{"compound": "MgAu4Zn2In", "space_group": "R-3m", "method": "r2SCAN", "colour CIELAB (L*)": 92, "colour CIELAB (a*)": -2, "colour CIELAB (b*)": -1, "colour CIELAB (C*)": 2}
{"compound": "Zr8Fe3Cu", "space_group": "#21", "method": "r2SCAN", "net magnetic moment [μB per atom]": 0.35}
{"compound": "K2ZnMnF6", "space_group": "#225", "method": "r2SCAN+U", "formation energy [eV per atom]": -2.94}
{"compound": "NaCuUS3", "space_group": "#63", "method": "r2SCAN shifted to the HSE06 gap", "refractive index at 589 nm (along a)": 2.74, "refractive index at 589 nm (along b)": 2.28, "refractive index at 589 nm (along c)": 2.80}
{"compound": "In2CrF6", "space_group": "#2", "method": "r2SCAN+U shifted to the HSE06 gap", "refractive index at long wavelengths": 1.74, "electronic permittivity": 3.03, "refractive index at 589 nm": 1.80, "birefringence at long wavelengths": 0.178, "birefringence at 589 nm": 0.237, "Abbe number": 15}
{"compound": "Ga3AsTe3", "space_group": "#31", "method": "r2SCAN+rVV10", "electron density of states mass [m_e]": 0.42, "effective density of conduction states at 300 K [per cm³]": 6.9e+18, "distance to the next conduction band [eV]": 0.00, "hole mass [m_e]": 0.52, "hole density of states mass [m_e]": 1.2, "effective density of valence states at 300 K [per cm³]": 3.1e+19}
{"compound": "KNp2Br6", "space_group": "C2/m", "method": "r2SCAN+rVV10", "nearest neighbours (Np–Br) [Å]": 2.91, "nearest neighbours (K–Br) [Å]": 3.21}
{"compound": "C13H12BrN3O4", "space_group": "Cc", "method": "r2SCAN+rVV10", "mean Bader basin volume (C) [Å³]": 9.2, "mean Bader basin volume (H) [Å³]": 6.2, "mean Bader basin volume (O) [Å³]": 15.7, "mean Bader basin volume (N) [Å³]": 11.6, "mean Bader basin volume (Br) [Å³]": 37.3}